DFT results

monoclinic SbS₂ (C2/m) was studied in TM (remark: doubtful: it includes the strain energy of another functional's geometry), where its heat of formation equals -0.30 eV/atom.